{"compound": "LaPdIn2", "space_group": "Cmmm, orthorhombic", "method": "DFT (PBEsol)", "mass density [g cm⁻³]": 8.184, "average nearest-neighbour interatomic distance [Å]": 2.840, "a [Å]": 4.577, "b lattice parameter [Å]": 21.25, "c-axis length [Å]": 3.964, "⟨d_NN⟩ (Pd site, 6-fold coordination) [Å]": 2.875}
{"compound": "ordered Cd0.6Hg0.2Zn0.2S", "space_group": "Cm, monoclinic", "method": "r2SCAN meta-GGA", "wavenumber of the lowest-lying optical phonon at the Brillouin zone centre (negative if imaginary) [cm-1]": 26.67}
{"compound": "ordered GeS0.5Se0.5", "space_group": "R-3m, rhombohedral", "method": "revPBE", "elastic constant C33 [GPa]": 103.0, "elastic constant C44 [GPa]": 60.66, "Poisson's ratio (Hill)": 0.208, "longitudinal wave velocity of the polycrystalline aggregate [km/s]": 5.045, "isotropic aggregate V_S [km/s]": 3.063, "Debye temperature from elastic constants [K]": 356.5}
{"compound": "GaAlO3", "space_group": "R3c, rhombohedral", "system": "(0001) plane strained biaxially by +1%", "method": "DFT (PBE)", "effective mass of electrons [mₑ]": 0.34}
{"compound": "Sr2AlTaO6", "space_group": "P4/mmm", "method": "MACE-MPA-0 (machine-learned potential)", "average volume per atom [Å^3/atom]": 12.4}
{"compound": "D022 TiAl3", "method": "r2SCAN meta-GGA", "remark": "without LO-TO splitting", "highest-frequency Γ mode without LO–TO splitting [cm-1]": 362}
{"compound": "Li2NiW2O8", "space_group": "P-1, triclinic", "system": "ε_biax = +2% in the (010) plane, all other strains zero", "method": "DFT (PBE)", "magnetic moment per atom [Bohr magnetons per atom]": 0.15}
{"compound": "NaPSeTe", "space_group": "P3m1, trigonal", "system": "at a pressure of 1.5 GPa", "method": "PBE+D3", "average volume per atom [Å^3/atom]": 30.2}
{"compound": "TiN", "system": "sheared by +4.5% between the [001] and [110] axes", "method": "r2SCAN meta-GGA", "wavenumber of the lowest-lying optical phonon at the Brillouin zone centre (negative if imaginary) [cm-1]": 513.5}
{"compound": "ordered Sn0.125Si0.875C", "space_group": "P3m1, trigonal", "method": "GFN1-xTB (tight binding)", "effective mass of electrons [mₑ]": 0.74}
{"compound": "body-centered cubic Na", "method": "DFT (PBE)", "electronic density of states near the Fermi level (within about 0.2 eV) [states/eV per atom]": 0.464, "avg. Fermi velocity v_F [10⁵ m/s]": 10.61, "Voigt–Reuss–Hill shear modulus [GPa]": 2.70, "E_VRH [GPa]": 7.26, "elastic constant C11 [GPa]": 8.67, "elastic constant C12 [GPa]": 7.31, "measured": "shear modulus 2.53 GPa (bcc, 298 K), Young's modulus 6.79 GPa (bcc), C11 7.3 GPa (cubic, single crystal, 298 K, adiabatic), C12 6.1 GPa (single crystal, 300 K)"}
{"compound": "Mg5Cd2O7", "space_group": "I4/mmm, tetragonal", "system": "(001) plane strained biaxially by +3%", "method": "PET-MAD-S 1.6 (machine-learned potential)", "E_strain [meV/atom]": 15.31, "average in-plane stress (σ_xx + σ_yy)/2 (tensile > 0) [GPa]": 7.029}
{"compound": "ordered Cd0.5Zn0.5Se0.5Te0.5", "space_group": "R3m, rhombohedral", "system": "+1.5% [1-100] uniaxial strain", "method": "PET-MAD-S 1.6 (machine-learned potential)", "wavenumber of the lowest-lying optical phonon at the Brillouin zone centre (negative if imaginary) [cm-1]": 38.72}
{"compound": "CsVF4", "space_group": "Pmmn, orthorhombic", "method": "PBE+U", "calculated E_g sampled on the k-grid (possibly larger than the full-zone gap, set to 0 when less than 0.1 eV) [eV]": 2.36}
{"compound": "Pb3ZrTi2O9", "space_group": "Pmm2", "system": "+1.5% biaxial strain in the (100) plane", "method": "PET-OMat-S+D3(BJ) (machine-learned potential)", "E_strain [meV/atom]": 2.970, "average in-plane stress (σ_xx + σ_yy)/2 (tensile > 0) [GPa]": 2.223}
{"compound": "CoSe", "space_group": "Cmcm", "system": "+1% biaxial strain in the (001) plane", "method": "MACE-MPA-0 (machine-learned potential)", "E_strain [meV/atom]": 2.125, "average in-plane stress (σ_xx + σ_yy)/2 (tensile > 0) [GPa]": 2.240}
{"compound": "PtCu4Al2", "space_group": "R3m, rhombohedral", "system": "+1.6% strain along [0001], no Poisson relaxation", "method": "DFT (PBE)", "calculated band gap E_g [eV]": 0.00}
{"compound": "monoclinic LiYO2", "system": "(001) plane strained biaxially by -2.4%", "method": "DFT (PBE)", "longest Li–neighbour distance in the first coordination sphere [Å]": 1.950, "out-of-plane strain ε_⊥ for the (001) orientation [%]": 2.238}
{"compound": "PtPd3Si4", "space_group": "Pm, monoclinic", "method": "PET-OMat-S (machine-learned potential)", "bulk modulus B_0 [GPa]": 150}
{"compound": "ordered GaTe0.25Se0.75", "space_group": "P3m1, trigonal", "system": "(0001) plane strained biaxially by -3%", "method": "PET-MAD-S 1.6+D3(BJ) (machine-learned potential)", "wavenumber of the lowest-lying optical phonon at the Brillouin zone centre (negative if imaginary) [cm-1]": 17.87}
{"compound": "GaSn", "space_group": "I-4m2, tetragonal", "method": "PET-MAD-S 1.6 (machine-learned potential)", "remark": "without LO-TO splitting", "highest-frequency Γ mode without LO–TO splitting [cm-1]": 152}
{"compound": "SnSiC2", "space_group": "P3m1", "method": "GW (G0W0 from PBEsol)", "calculated direct gap E_g,dir [eV]": 2.733}
{"compound": "ordered GaP0.5As0.5", "space_group": "Ima2, orthorhombic", "method": "DFT (PBEsol)", "average volume per atom [Å^3/atom]": 21.3}
{"compound": "Mn2AsP2", "space_group": "P6_3/mmc, hexagonal", "system": "ε_biax = +2.25% in the (11-20) plane, all other strains zero", "method": "optB88-vdW", "calculated band gap E_g [eV]": 0.00}